{"formula": "Lu2CCl2", "sg": "R-3m", "case": "electrons", "xc": "HSE06 + spin-orbit coupling", "maximum power factor divided by relaxation time at room temperature [×10¹⁰ W/(m K² s)]": 25, "maximum power factor divided by relaxation time at 600 K [×10¹⁰ W/(m K² s)]": 48, "maximum power factor divided by relaxation time at 900 K [×10¹⁰ W/(m K² s)]": 70}
{"formula": "In4GeS4", "sg": "#205", "case": "electrons", "xc": "r2SCAN + spin-orbit coupling", "maximum power factor divided by relaxation time at room temperature [×10¹⁰ W/(m K² s)]": 1.6, "maximum power factor divided by relaxation time at 600 K [×10¹⁰ W/(m K² s)]": 4.4, "maximum power factor divided by relaxation time at 900 K [×10¹⁰ W/(m K² s)]": 7.6}
{"formula": "Er2MgGe2", "sg": "#127", "case": "holes", "xc": "HSE06", "maximum power factor divided by relaxation time at room temperature [×10¹⁰ W/(m K² s)]": 0.0074, "maximum power factor divided by relaxation time at 600 K [×10¹⁰ W/(m K² s)]": 0.059, "maximum power factor divided by relaxation time at 900 K [×10¹⁰ W/(m K² s)]": 0.21}
{"formula": "NaHgPO4", "sg": "#63", "case": "electrons", "xc": "HSE06 + spin-orbit coupling", "maximum power factor divided by relaxation time at room temperature [×10¹⁰ W/(m K² s)]": 3.2, "maximum power factor divided by relaxation time at 600 K [×10¹⁰ W/(m K² s)]": 8.9, "maximum power factor divided by relaxation time at 900 K [×10¹⁰ W/(m K² s)]": 16}
{"formula": "YTaO4", "sg": "#14", "case": "holes", "xc": "HSE06 + spin-orbit coupling", "maximum power factor divided by relaxation time at room temperature [×10¹⁰ W/(m K² s)]": 13, "maximum power factor divided by relaxation time at 600 K [×10¹⁰ W/(m K² s)]": 24, "maximum power factor divided by relaxation time at 900 K [×10¹⁰ W/(m K² s)]": 25}
{"formula": "La2ScSbO7", "sg": "Imma", "case": "electrons", "xc": "HSE06 + spin-orbit coupling", "maximum power factor divided by relaxation time at room temperature [×10¹⁰ W/(m K² s)]": 3.0, "maximum power factor divided by relaxation time at 600 K [×10¹⁰ W/(m K² s)]": 8.0, "maximum power factor divided by relaxation time at 900 K [×10¹⁰ W/(m K² s)]": 14}
{"formula": "BaCuScTe3", "sg": "#63", "case": "holes", "xc": "r2SCAN + spin-orbit coupling", "remark": "The undoped crystal's own electrons and holes change the coefficient by 10 μV/K or more up to 10¹⁹ per cm³ at 600 K and up to 10¹⁹ at 900 K, and the second set's often at heavier doping and lower temperature too. Those values hang on the gap, and on giving electrons and holes the same relaxation time. r2SCAN usually makes a gap too narrow. HSE06 gives these bands a gap of 0.60 eV", "maximum power factor divided by relaxation time at room temperature with a Seebeck coefficient magnitude of at least 100 μV/K [×10¹⁰ W/(m K² s)]": 2.4, "maximum power factor divided by relaxation time at 600 K with a Seebeck coefficient magnitude of at least 100 μV/K [×10¹⁰ W/(m K² s)]": 11}
{"formula": "BaSn2O3", "sg": "#15", "case": "holes", "xc": "HSE06 + spin-orbit coupling", "maximum power factor divided by relaxation time at room temperature [×10¹⁰ W/(m K² s)]": 9.4, "maximum power factor divided by relaxation time at 600 K [×10¹⁰ W/(m K² s)]": 21, "maximum power factor divided by relaxation time at 900 K [×10¹⁰ W/(m K² s)]": 34}
{"formula": "Ba2SrSeO6", "sg": "#225", "case": "electrons", "xc": "r2SCAN + spin-orbit coupling", "maximum power factor divided by relaxation time at room temperature [×10¹⁰ W/(m K² s)]": 8.7, "maximum power factor divided by relaxation time at 600 K [×10¹⁰ W/(m K² s)]": 26, "maximum power factor divided by relaxation time at 900 K [×10¹⁰ W/(m K² s)]": 43}
{"formula": "Mg2Ga2Se5", "sg": "#164", "case": "holes", "xc": "HSE06 + spin-orbit coupling", "maximum power factor divided by relaxation time at room temperature [×10¹⁰ W/(m K² s)]": 5.6, "maximum power factor divided by relaxation time at 600 K [×10¹⁰ W/(m K² s)]": 17, "maximum power factor divided by relaxation time at 900 K [×10¹⁰ W/(m K² s)]": 31}
{"formula": "BaCO3", "sg": "#160", "case": "electrons", "xc": "r2SCAN + spin-orbit coupling", "maximum power factor divided by relaxation time at room temperature [×10¹⁰ W/(m K² s)]": 6.9, "maximum power factor divided by relaxation time at 600 K [×10¹⁰ W/(m K² s)]": 16, "maximum power factor divided by relaxation time at 900 K [×10¹⁰ W/(m K² s)]": 28}
{"formula": "Sr3As2", "sg": "#62", "case": "electrons", "xc": "r2SCAN + spin-orbit coupling", "maximum power factor divided by relaxation time at room temperature with a Seebeck coefficient magnitude of at least 100 μV/K [×10¹⁰ W/(m K² s)]": 9.0}
{"formula": "MgSb2Te4", "sg": "#166", "case": "holes", "xc": "HSE06 + spin-orbit coupling", "maximum power factor divided by relaxation time at room temperature [×10¹⁰ W/(m K² s)]": 6.9, "maximum power factor divided by relaxation time at 600 K [×10¹⁰ W/(m K² s)]": 28, "maximum power factor divided by relaxation time at 900 K [×10¹⁰ W/(m K² s)]": 54}
{"formula": "LaAg2BiS4", "sg": "#10", "case": "electrons", "xc": "HSE06 + spin-orbit coupling", "maximum power factor divided by relaxation time at room temperature [×10¹⁰ W/(m K² s)]": 8.9, "maximum power factor divided by relaxation time at 600 K [×10¹⁰ W/(m K² s)]": 22, "maximum power factor divided by relaxation time at 900 K [×10¹⁰ W/(m K² s)]": 34}
{"formula": "SrNbO2N", "sg": "Ima2", "case": "electrons", "xc": "r2SCAN + spin-orbit coupling", "maximum power factor divided by relaxation time at room temperature [×10¹⁰ W/(m K² s)]": 7.2, "maximum power factor divided by relaxation time at 600 K [×10¹⁰ W/(m K² s)]": 26, "maximum power factor divided by relaxation time at 900 K [×10¹⁰ W/(m K² s)]": 49}
{"formula": "LiYCu2P2", "sg": "#164", "case": "holes", "xc": "HSE06 + spin-orbit coupling", "maximum power factor divided by relaxation time at room temperature [×10¹⁰ W/(m K² s)]": 5.5, "maximum power factor divided by relaxation time at 600 K [×10¹⁰ W/(m K² s)]": 20, "maximum power factor divided by relaxation time at 900 K [×10¹⁰ W/(m K² s)]": 38}